HfF* → Hf* + F* on HfN(100) (Hf/N termination); harmonic transition-state theory on optB88-vdW//rev-vdW-DF2 (remark: the same calculation in rev-vdW-DF2 missed its lab check on barriers); lg(k_fwd/s⁻¹) at 200 °C -0.7; lg(k_fwd/s⁻¹) at 300 °C 1.5; lg(k_fwd/s⁻¹) at 400 °C 3.0; lg(k_rev/s⁻¹) at 300 °C, site-normalised, unit coverages 6.5